Computed values

Within r2SCAN, Sb at a Σ = 19 (116)[1-10] symmetric tilt GB in body-centred cubic Mo (most stable interstitial segregation site, A = 0.61 nm² per solute atom) (remark: this method missed its lab check) is found to have a segregation energy ΔE_seg from a bulk Mo substitutional site (negative if bound) of -0.67 eV.